Simulation summary

| crystal | system | functional | remark | result |
|---|---|---|---|---|
| SiO₂/4H-SiC(11-20) stack | Si atom (bonded to 2 O at 1.62 Å and 2 C at 1.78 to 1.91 Å; 2.6 Å from the defect's centre; 0.2 Å into the amorphous SiO2 from the interface) at Si on C's site (charge 0; 2.0 Å into the 4H-SiC from the interface) in a stack | r2SCAN ΔSCF on HSE06 geometries | atoms' shifts narrowly missed their lab check; one small model of the interface; the frozen core made Si's shifts 12% too large in test molecules | core-level Si 2p binding-energy shift (relative to the same atom without the defect) 0.17 eV |
| Si dangling bond with three N back-bonds plus an added Br atom near the interface between SiO₂ and Si₃N₄ | distance from interface 1 into the amorphous Si₃N₄: 6.8 Å | HISS | one site in one model; the site was built around H, so may be tight; a lower structure may be missing; the passivant doesn't stay bonded at the defect; the defect moves or rebonds away from this site; a nearby site is lower; a lower state of another sort isn't counted; its rebonding leaves an atom further out short of a bond; not checked against measurements | binding energy (positive if bound) relative to a free Br atom (Fermi level at the VBM of amorphous Si3N4) 1.04 eV |
| niobium-doped cubic-phase SrTiO₃ (Pm-3m) (Nb on 3.7% of Ti sites, 6.2×10²⁰ Nb atoms per cm³) | non-SOC calculation, ordered array of neutral impurities, host at its undoped r2SCAN lattice constants | DFT-r2SCAN | not checked against measurements; forms that distort the whole host were lower | shift on doping of the lowest level into which the valence band edge splits -0.142 eV; spectral weight of the lowest level into which the valence band edge splits 9 %; shift on doping of the second-lowest level into which the valence band edge splits -0.034 eV; spectral weight of the second-lowest level into which the valence band edge splits 91 % |
| gaseous GaCl3(SMe2) | name: trichloro(dimethyl sulfide)gallium | G0W0@ωB97X-D3(BJ)//ωB97X-D3(BJ) | not checked against measurements | binding energy of occupied level 14 (counted from the highest, with levels of like energy grouped) 24.1 eV; binding energy of occupied level 15 (counted from the highest, with levels of like energy grouped) 24.2 eV; binding energy of occupied level 16 (counted from the highest, with levels of like energy grouped) 24.7 eV; binding energy of occupied level 17 (counted from the highest, with levels of like energy grouped) 26.9 eV; binding energy of occupied level 18 (counted from the highest, with levels of like energy grouped) 27.1 eV; binding energy of occupied level 19 (counted from the highest, with levels of like energy grouped) 27.1 eV |